Simulation summary

According to transition-state theory on r2SCAN+rVV10, the reaction Si-C + HCl → Si-Cl + H-C of one molecule with one Si-C bond in Si36N22C28H54 model of a-SiCN:H at 39 at% H (at one 1.89 Å bond picked for a low transition state and for a low product, with the attacked Si bonded to 1 H, 1 N and 2 C, and the leaving C to 1 H and 3 Si at angles of 90°, 110° and 146° to the bond) (remark: not checked against measurements; the glass is a bond-switching model; the highest of 2 saddles; no tunnelling or back reaction) has a log10 of the frequency factor in s⁻¹ at 25 °C, zero-point term included of 11.2, a common logarithm of the rate constant in s⁻¹ at T = 400 °C, given a molecule neighboring the bond of 5.5, a log10 per-bond rate (s⁻¹, equilibrated with 1 bar of gas, 400 °C) of 2.1, a log10 of the frequency factor in s⁻¹ at 400 °C, zero-point term included of 11.7, a common logarithm of the rate constant in s⁻¹ at T = 900 °C, given a molecule neighboring the bond of 8.3 and a log10 per-bond rate (s⁻¹, equilibrated with 1 bar of gas, 900 °C) of 3.7.